Computed values

* (010)-oriented Ga2AlAsSb2 surface (No. 44), 6.4 Å thin film: PBEsol average nearest-neighbor distance 2.558 Å, extent of the slab's atomic coordinates along the surface normal 4.852 Å, shortest interatomic distance 2.466 Å
* (11-20)-oriented α-NaFeO2-type SrHfN2 surface, 8.2 Å thin film: LDA average nearest-neighbor distance 2.224 Å, extent of the slab's atomic coordinates along the surface normal 7.160 Å, shortest interatomic distance 2.041 Å
* Y2ScAlN4 (R3m), (11-20) surface, 6.5 Å film: PBEsol average nearest-neighbor distance 2.059 Å, extent of the slab's atomic coordinates along the surface normal 5.168 Å, shortest interatomic distance 1.873 Å
* (10-10)-oriented CrMn3Te4 surface (No. 164), 7.1 Å thin film: PBEsol (remark: not the ground state) average nearest-neighbor distance 2.716 Å, extent of the slab's atomic coordinates along the surface normal 6.089 Å, shortest interatomic distance 2.648 Å
* (001)-oriented TiGeSi surface (No. 15), 10.7 Å thin film: LDA average nearest-neighbor distance 2.528 Å, extent of the slab's atomic coordinates along the surface normal 8.901 Å, shortest interatomic distance 2.456 Å
* (111)-oriented fcc cobalt surface, 18.0 Å thin film: PBEsol average nearest-neighbor distance 2.433 Å, extent of the slab's atomic coordinates along the surface normal 15.99 Å, shortest interatomic distance 2.411 Å
* (11-20)-oriented BeZnO2 surface (No. 156), 7.4 Å thin film: PBE average nearest-neighbor distance 1.692 Å, extent of the slab's atomic coordinates along the surface normal 6.303 Å, shortest interatomic distance 1.546 Å
* ReFe3 (P63/mmc), (0001) surface, 4.0 Å film: PBE average nearest-neighbor distance 2.393 Å, extent of the slab's atomic coordinates along the surface normal 1.916 Å, shortest interatomic distance 2.393 Å
* (010)-oriented PtNiSi2 surface (No. 31), 10.8 Å thin film: PBE average nearest-neighbor distance 2.352 Å, extent of the slab's atomic coordinates along the surface normal 9.740 Å, shortest interatomic distance 2.299 Å
* (10-10)-oriented hcp nickel surface (No. 194), 10.6 Å thin film: PBEsol average nearest-neighbor distance 2.408 Å, extent of the slab's atomic coordinates along the surface normal 8.959 Å, shortest interatomic distance 2.378 Å
* (010)-oriented HfPtSi2 surface (No. 26), 20.4 Å thin film: PBE average nearest-neighbor distance 2.556 Å, extent of the slab's atomic coordinates along the surface normal 19.52 Å, shortest interatomic distance 2.467 Å
* (10-10)-oriented Pb3SeTe2 surface (No. 164), 15.8 Å thin film: PBE average nearest-neighbor distance 3.051 Å, extent of the slab's atomic coordinates along the surface normal 14.69 Å, shortest interatomic distance 2.889 Å